formula	symmetry	system	method	remark	change in the relaxed work of separation per Sc atom (its segregation energy from the crystal to the new surface, negative if it embrittles) [eV]	relative change in the relaxed work of separation (from the pure crystal's) [%]	relaxed work of separation (both faces together) [J/m²]
CoSi2	Fm-3m, cubic	cleavage through a sheet of Sc on Co sites in the (111) plane, fluorite prototype, 2.05 Sc/nm² or 1 per 4 primitive cells in the plane, uncharged cell, cleavage between planes with d = 1.53 Å, Si outermost on both fracture surfaces	r2SCAN	not checked against measurements	-2.21	-21.6	2.63